{"compound": "Si", "space_group": "Fd-3m", "system": "V substituting for Si at the 90° Shockley partial, Burgers vector 1/6⟨112⟩, line along ⟨110⟩, glide plane (111), core structure: glide set, with the double-period reconstruction, one defect per 15.4 Å of line", "method": "r²SCAN", "distance from V to its nearest atom (at the core, charge -1) [Å]": 2.32, "Löwdin charge of V (at the core, charge -1) [e]": 0.64, "Hirshfeld moment of V (at the core, charge -1) [μB]": 1.77, "distance of its best site from the core's centre (charge -1) [Å]": 0.2, "excess Voronoi volume of its best site in the clean core (charge -1) [%]": 2.3}